Crystal	System	Theory	Remark	Initial-state chemical shift of the O 1s binding energy from its mean in the defect-free film [eV]	O 1s binding energy shift in the initial-state approximation, relative to the same atom without the defect [eV]
amorphous InGaZnO$_{4}$ (a-InGaZnO$_{4}$)	O atom (bonded to 1 Ga and 3 Zn; to 1 Ga and 2 Zn without the defect; 3.69 Å from the defect) at an O vacancy (charge +2; the missing O was bonded to 1 Ga and 2 Zn; nearest metals Zn at 2.6 Å, Zn at 2.8 Å, Zn at 2.9 Å, Ga at 2.9 Å and Ga at 3.5 Å)	DFT-r2SCAN	not checked against measurements; a learned potential made the glass; without the cell's charged background, about 0.2 eV higher per unit of positive charge; with the core hole its sign may differ	0.60	0.23